Al₃CuS₃Te₂ in P6̄2m was studied in DFT-LDA, where its E_f equals -0.43 eV atom⁻¹. Within MS2, TiSiO4 in P321 (remark: doubtful: it includes the strain energy of another functional's geometry) is found to have an E_f of -2.82 eV atom⁻¹. Within MACE-MPA-0+D3(BJ) (machine-learned potential), CdO₆Sn₂Zn in Cm is found to have an E_f of -1.64 eV atom⁻¹. Within PBE+D4, MgO in Pm-3n is found to have an E_f of -2.56 eV atom⁻¹. When MgO (fcc, Fm-3m) is measured, the formation enthalpy is -143.84 kcal/mol (298 K). Within DFT-LDA, CNZr₃ in R3c is found to have an E_f of -1.27 eV atom⁻¹. Ag₅In₃O₄ in C2/m was studied in DFT (PBEsol), where its E_f equals -0.29 eV atom⁻¹. Within LAK, ordered Sc₀.₆Ga₀.₄N in I4/mmm (remark: doubtful: it includes the strain energy of another functional's geometry) is found to have an E_f of -1.31 eV atom⁻¹. Within DFT (PBE), Ag₃Cu₃Sn₂ in Pmm2 (remark: doubtful: it includes the strain energy of another functional's geometry) is found to have an E_f of 0.07 eV atom⁻¹. CMn₃Zn in Pm3̄m (spins ferromagnetic) was studied in DFT (PBE) (remark: doubtful: it includes the strain energy of another functional's geometry), where its E_f equals -0.02 eV atom⁻¹. EuClBr in Pnma was studied in PBE+U, where its E_f equals -2.66 eV atom⁻¹. Within DFT (PBE), AgOTeY in P3m1 is found to have an E_f of -1.37 eV atom⁻¹. Li₃Pt in Fm3̄m was studied in DFT (PBE), where its E_f equals -0.40 eV atom⁻¹.